Simulation summary

ordered Hf0.5Zr0.5Cl4 (space group #3) by r2SCAN+rVV10 (remark: doubtful: it includes the strain energy of another functional's geometry) => formation energy referenced to the P2/c phases of HfCl4 and ZrCl4 -0.195 meV/atom